Calculated properties

Compound	Space group	System	Theory	Remark	Result	observed
LaPdZn11	P-1, #2	In dopant on a Zn site (next to 1 Pd and 9 Zn), 1/22 substitution	PBEsol	-	ΔE_sub 0.2 eV	-
silver(I) tricyanomethanide	Ima2, #46	atomically thin sheet, number of layers: 1	HLE16	-	m_h* (harmonic average over directions) 1.966 mₑ	-
MoPd5	P-62m, #189	-	PBEsol	-	average DOS within approximately ±0.2 eV of the Fermi level 0.986 states/eV per atom; Voigt–Reuss–Hill shear modulus 65.45 GPa; Young's modulus E in the Hill approximation 179.4 GPa; single-crystal elastic constant C11 341.3 GPa; single-crystal elastic constant C12 184.9 GPa; single-crystal elastic constant C13 155.9 GPa	-
Cd5STe4	C2/m, #12	-	r2SCAN	-	lattice parameter a 14.14 Å; cell length b 4.203 Å; cell length c 10.42 Å; density ρ 6.827 g/cm³; mean nearest-neighbour (NN) spacing 2.859 Å; cell angle beta (conventional cell) 119.8 °	-
Fe5Co3	I4/mmm, #139	(100) surface, film 4.0 angstroms in thickness	HISS	doubtful: the cells may be in different spin or electronic states, so their differences needn't come from the stated change	E_vac − E_F 4.4 eV	-
Cs3PoSe	P-6, #174	Sb dopant on a Po site (site 2 of 2), 1/6 substitution	r2SCAN	-	net spin magnetic moment per cell 1 Bohr magnetons	-
Li2HfCl6	-	S substituting for Cl in a sheet, 1 in 24	PBEsol	-	ΔE_sub 3.1 eV	-
Pd2Ge2SeS	P21	-	LDA	doubtful: it includes the strain energy of another functional's geometry	PdGeS–PdGeSe mixing energy (Pca21 endmembers as reference) 12.20 meV atom⁻¹	-
Ti3CrC4	R-3m, #166	Mo dopant on a Ti site (site 2 of 2), 1/12 substitution	PBEsol	doubtful: the cells may differ in a second way, such as a distortion that only some of them made, so their differences needn't come from the stated change	average DOS within approximately ±0.4 eV of the Fermi level 0.364 states/eV per atom; net spin magnetic moment per cell 0.000 Bohr magnetons; largest atomic spin magnetic moment 0.000 Bohr magnetons	-
Ti2RuPt5	Pbam, #55	neutral Pt vacancy defect (site 3 of 3), cell size N_atoms = 32	r²SCAN+SOC	-	average DOS within approximately ±0.4 eV of the Fermi level 0.520 states/eV per atom	-
TaB	Cmcm	Ag substituting for Ta, 1 in 14	r2SCAN	-	average DOS within approximately ±0.4 eV of the Fermi level 0.239 states/eV per atom	-
CaMo2Ge2C	P4/mmm, #123	B dopant on a C site, 1/4 substitution	HSE06	-	ΔE_sub -0.1 eV	-
V2CS	R-3m, #166	(11-20) surface, film 9.1 angstroms in thickness	HSE06	doubtful: it includes the strain energy of another functional's geometry	E_surf 2.1 J/m^2	-
Rb2CaBr4	C2/m	(100) surface, 12.2 Å film	HISS	-	calculated bandgap energy 5.7 eV	-
AuAsTe	Pnma	-	SevenNet-l3i5 (machine-learned potential)	-	ΔH_f 0.0 eV/atom	-
kotulskite (palladium monotelluride)	-	(10-10) surface, film 7.2 angstroms in thickness	r2SCAN	-	E_surf 0.4 J/m^2	-
Ga7AlN6P2	Pm, #6	neutral Al on the Ga site (site 5 of 5), 32-atom cell, μ_i = μ_i(pure element)	r2SCAN	-	E_f -1.5 eV	-
CaCuAl	Pnma, #62	-	WC	-	average DOS within approximately ±0.4 eV of the Fermi level 0.423 states/eV per atom	-
ilmenite CdSnO3	R-3	Br substituting for O, 1 in 24	r2SCAN	-	calculated largest energy gap near the Fermi level 1.513 eV; calculated ε(lowest unoccupied) − ε(highest occupied) 0.000 eV	undoped CdSnO3 (ilmenite, R-3): band gap = 3.07 eV
Pt13Ag3	Amm2, #38	Au dopant on an Ag site (next to 1 Ag and 11 Pt), 1/6 substitution	HISS	-	average DOS within approximately ±0.4 eV of the Fermi level 0.786 states/eV per atom	-
TiWNiCu	P4mm, #99	Fe dopant on a Cu site, 1/8 substitution	PBEsol	-	average DOS within approximately ±0.4 eV of the Fermi level 0.902 states/eV per atom; largest atomic spin magnetic moment 0.000 Bohr magnetons	-
Zr2FeSi2	C2/m, #12	neutral Fe on the Si site (9-fold site), 30-atom cell, μ_i = μ_i(pure element)	LDA	doubtful: it includes the strain energy of another functional's geometry	E_f 2.9 eV	-
CaF2-type nickel disilicide	-	Ir dopant on a Si site, 1/16 substitution	OFR2	-	average DOS within approximately ±0.4 eV of the Fermi level 0.321 states/eV per atom	-
Ir3Co	R-3m, #166	-	BEEF-vdW	-	net magnetization 0.4 Bohr magnetons per atom	-